Calculated properties

| compound | space group | system | expt. | theory | remark | result |
|---|---|---|---|---|---|---|
| tetragonal RuRhAl$_2$ | P4/mmm | - | - | DFT-HSE06 | - | calculated band gap 0.00 eV |
| tetragonal Ti$_2$Co | I4/mcm | (100) surface plane, film thickness 5.8 Å | - | DFT-r2SCAN | - | density of states within about 0.2 eV of the Fermi level 1.510 states/eV per atom |
| monoclinic Co$_3$Pt$_4$Ni$_2$ | C2/m | (100) surface plane, film thickness 7.8 Å | - | DFT-PBEsol | - | magnetic moment 0.98 μB/atom |
| Zr3Pd4P4 | Immm | neutral P interstitial, 33-atom cell | - | r2SCAN+SOC | doubtful: the cell, or its vacuum, may be too small for this result | density of states within about 0.4 eV of the Fermi level 0.359 states/eV per atom |
| zinc-blende HgSe | F-43m | P substituting for Hg, 1 in 16 | undoped HgSe (F-43m): band gap = 0.0 eV (zero-gap material) | r2SCAN+D3(BJ) | - | calculated widest gap near the Fermi level 0.397 eV; calculated gap between filled and empty levels 0.000 eV |
| Ca6MgGa | C2/m | Zn substituting for Ga, 1 in 4 | - | DFT-r2SCAN | - | substitution energy 0.71 eV |
| tetragonal HfZr$_4$C$_4$N | I4/mmm | (110) surface plane, film thickness 9.3 Å | - | r2SCAN+SOC | - | density of states within about 0.2 eV of the Fermi level 0.157 states/eV per atom |
| monoclinic Cd$_6$S$_5$Se | Cm | - | - | DFT-r2SCAN | - | calculated band gap 1.20 eV |
| YNiZn3 | P21/m | (010) surface, 8.0 Å film | - | DFT-HSE06 | - | density of states within about 0.2 eV of the Fermi level 0.406 states/eV per atom |
| Ba2UCoO6 | Fm-3m | - | - | PBEsol+SOC | - | largest spin moment on one atom 2.459 μB; largest orbital moment on one atom, in size 0.246 μB |
| monoclinic Pd$_3$Te$_4$ | C2/m | neutral palladium vacancy (V$_\text{Pd}$) (7-fold site), supercell of 28 atoms, under palladium-rich conditions | - | DFT-PBEsol | - | formation energy 1.01 eV |
| tetragonal NiBi$_2$O$_6$ | P4$_2$/mnm | (001) surface plane, film thickness 14.7 Å | - | DFT (LDA) | - | density of states within about 0.2 eV of the Fermi level 0.495 states/eV per atom; spin polarisation near the Fermi level -14.35 %; largest spin moment on one atom 0.414 μB |